Formula & Method & Remark & Result \\
\hline
P diffusion along the symmetric tilt grain boundary of hcp Ru with boundary plane (10-11) and tilt axis [1-210] & r2SCAN & this method missed its lab check & relative energy of substitutional P, referenced to the most stable P state there 0.00 eV; energy of the P_Ru–V_Ru pair relative to the most stable P state there 1.65 eV; energy difference between the P interstitial or interstitialcy and the most stable state of P there 1.97 eV \\
grain-boundary diffusion of P along the Σ11 (113)[1-10] symmetric tilt boundary of fcc Ir & PBEsol & the same calculation in r2SCAN missed its lab check & relative energy of substitutional P, referenced to the most stable P state there 0.00 eV; energy of the P_Ir–V_Ir pair relative to the most stable P state there 0.81 eV; energy difference between the P interstitial or interstitialcy and the most stable state of P there 0.73 eV \\
diffusion of phosphorus along the Σ3 (111)[1-10] symmetrical tilt grain boundary in face-centered cubic rhodium & PBEsol & the same calculation in r2SCAN missed its lab check & relative energy of substitutional P, referenced to the most stable P state there 0.00 eV; energy of the P_Rh–V_Rh pair relative to the most stable P state there 1.52 eV; energy difference between the P interstitial or interstitialcy and the most stable state of P there 1.50 eV \\